Calculated properties

Within DFT-PBEsol, AlLiCs₂H₆ in Fm3̄m, #225 is found to have an E_form of -0.3 eV per atom.
Within DFT-r2SCAN, AuScBaTe₃ in P2₁/m, #11 is found to have an E_form of -1.3 eV per atom.
Sc8Te5S3Se2 in P1 was studied in MACE-MPA-0 (machine-learned potential), where its E_form equals -1.5 eV per atom.
Within BEEF-vdW, ScSbS₃ in P2₁/m, #11 is found to have an E_form of -1.1 eV per atom.
Within DFT-r2SCAN, Al₃Ga₂P₃Sb₂ in Imm2, #44 is found to have an E_form of -0.4 eV per atom.
Within DFT-PBEsol, SnSr₂Sb₂ in Cmc2₁, #36 is found to have an E_form of -0.8 eV per atom.
Within PET-OMAD-S+D3(BJ) (machine-learned potential), GaAl₃Sr₆As₈ in P1, #1 is found to have an E_form of -1.0 eV per atom.
Within BEEF-vdW, a 2D slab of NbZr₃Te₈ in R3̄m, #166 (1 monolayer) is found to have an E_form of -0.7 eV per atom.
Cu₃Ag₂Pt in Pmmm, #47 was studied in DFT-r2SCAN, where its E_form equals 0.1 eV per atom.
Within PET-OMAD-S (machine-learned potential), AuYSrS₃ in P2₁/m, #11 is found to have an E_form of -1.6 eV per atom.
Within vdW-DF3-opt2, Mo₂Ti₃WC₆ in C2/m, #12 (remark: doubtful: it includes the strain energy of another functional's geometry) is found to have an E_form of -0.6 eV per atom.
In2Au2Sn in P-3m1 was studied in DFT-r2SCAN, where its E_form equals -0.2 eV per atom.
Within N12, AuAg₅Ti₄ in Amm2, #38 (remark: doubtful: it includes the strain energy of another functional's geometry) is found to have an E_form of 0.1 eV per atom.
Gd2Co7-type Ni₇Y₂ was studied in DFT-r2SCAN, where its E_form equals -0.3 eV per atom.
InSiTe₃ in C2/m, #12 was studied in TM (remark: doubtful: it includes the strain energy of another functional's geometry), where its E_form equals -0.2 eV per atom.
Within SOGGA, SnCd₂K₂Rb₂Si in Amm2, #38 is found to have an E_form of -0.1 eV per atom.